We ran HSE06 on r²SCAN geometries on an In atom (bonded to 5 O; 3.96 Å from the defect) at an O vacancy with one H 2.9 Å away (charge -1; as H on metal; the missing O was bonded to 1 Ga and 2 Zn; the metals nearest to the vacant site are Ga at 1.5 Å, Zn at 1.7 Å, Zn at 1.8 Å, Zn at 2.7 Å and Ga at 3.3 Å) in In-Ga-Zn oxide (amorphous, 1:3:6 metal atomic ratio) (remark: such values missed their lab check, which had only other elements; a learned potential made the glass; metals trap two of the electrons, and in HSE06 such forms are almost never as stable as charge +1) and found that its ¹¹⁵In C_Q is 205 MHz.
When an In atom (bonded to 5 O; 2.74 Å from the defect) at interstitial H (charge +1; as a hydroxyl; nearest metals In at 2.6 Å, Zn at 2.6 Å, In at 2.7 Å, In at 2.7 Å and In at 3.0 Å) in amorphous In-Zn oxide (In:Zn = 2:1) is calculated with HSE06 on r²SCAN geometries (remark: such values missed their lab check, which had only other elements; a learned potential made the glass; includes a lasting rearrangement of the glass), the ¹¹⁵In C_Q is -235 MHz.
We ran LAK on r²SCAN geometries on an In atom (bonded to 5 O; 3.41 Å from the defect) at an O vacancy with one H 2.8 Å away (charge -1; as H on metal; the missing O was bonded to 1 In, 1 Ga and 2 Zn; the metals nearest to the vacant site are Ga at 1.5 Å, In at 1.8 Å, Zn at 2.7 Å, Zn at 2.9 Å and Zn at 3.0 Å) in In-Ga-Zn oxide (amorphous, 3:1:2 metal atomic ratio) (remark: such values missed their lab check, which had only other elements; a learned potential made the glass; it may ionize in a larger cell; metals trap two of the electrons, and in HSE06 such forms are almost never as stable as charge +1; the sign means little, as η is near 1) and found that its ¹¹⁵In C_Q is -143 MHz.
When an In atom (bonded to 6 O; 3.93 Å from the defect) at interstitial H (charge -1; as H on metal; nearest metals Zn at 1.8 Å, In at 2.0 Å, Zn at 2.0 Å, Ga at 3.1 Å and Zn at 3.6 Å) in amorphous In-Ga-Zn oxide (In:Ga:Zn = 1:3:2) is calculated with HSE06 on r²SCAN geometries (remark: such values missed their lab check, which had only other elements; a learned potential made the glass; usually not the lowest form at this charge; includes a lasting rearrangement of the glass), the ¹¹⁵In C_Q is 222 MHz.